crystal	system	functional	remark	¹⁷⁷Hf isotropic hyperfine parameter a_iso [MHz]	¹⁷⁷Hf dipolar HFC A_dip (A∥ = A_iso + 2A_dip) [MHz]
baddeleyite-type HfO2	Sr_{Hf}–Nb_{Hf} complex, charge -2, spin 1/2, about C1 symmetry, nucleus: Hf with 7 O at 2.05 to 2.24 Å, 3.39 Å from the atom with the most spin	PBEsol on HSE06 geometries	hardly checked against measurements for such a metal; the isotropic part lacks core polarization	19.8	0.38